Calculated properties

HSE12 run on NaZn2GaO4 (space group I-42m), -1% (110) biaxial strain finished: theoretical band-gap energy = 3.87 eV
r2SCAN run on TaNb2AlB8 (space group P6/mmm) finished: ρ(300 K) = 15.1 μΩ-cm
MACE-MPA-0 (machine-learned potential) run on Ca3GaO (space group Pm-3m), +1.6% equibiaxial strain in (001), other strain components zero (remark: without LO-TO splitting) finished: highest phonon wavenumber at q = 0 (without LO–TO splitting) = 265 cm^-1
SCAN+rVV10 run on CaS2O6 (space group R3) finished: conduction-band effective mass = 0.99 m₀
HSE06 run on Ta2Ti5 (space group I4/mmm) finished: lowest zone-centre optic mode frequency (negative when imaginary) = -57.88 cm^-1
rVV10 run on Hf2ZrSe5Te (space group Cm) finished: near-Fermi-level density of states (DOS, window half-width ≈ 0.4 eV) = 0.172 states/eV per atom, Hill-averaged shear modulus GH = 21.22 GPa, Young's modulus (Voigt–Reuss–Hill average) = 52.37 GPa, polycrystalline Poisson's ratio ν (Hill average) = 0.234
MACE-MPA-0 (machine-learned potential) run on ordered In0.4Ga0.6As0.8Sb0.2 (space group Cm) finished: atomic volume = 27.2 A^3/atom
SevenNet-l3i5 (machine-learned potential) run on LiRuSb2O6 (space group R3) (remark: doubtful: it relaxed to a cell whose proportions differ from the given one's by over 8%) finished: stiffness matrix element C44 = 29.76 GPa, polycrystalline Poisson's ratio ν (Hill average) = 0.296, longitudinal sound speed in the polycrystalline material = 4.537 km/s, aggregate shear-wave velocity VS = 2.440 km/s, θD^el = 343.1 K